Crystal, System, Theory, Remark, Bond length d_Si–N to the substrate before the impulse [Å], Average intra-group Si-N bond length before the kick [Å], Average intra-group Si-F bond length before the kick [Å], Average intra-group N-H bond length before the kick [Å], net Bader charge on the group before the kick [e], Bader partial charge on the recoil silicon atom before it is kicked [e]
"NH2/NH-terminated a-Si3N4, reconstructed, then dosed with HF at 6.9 nm⁻²", "recoil ejection of SiF2(NH2)(NH3) from the surface, kick along the outward normal to the group fragment of 1 Si, 2 F, 2 N and 5 H as a whole, which has 1 Si-N bond to the surface and whose Si lies 1.24 Å below the highest atom, 1.16 nm² cell at 0 K", DFT-r2SCAN, a learned potential made the glass, 1.74, 1.89, 1.64, 1.02, 0.75, 3.18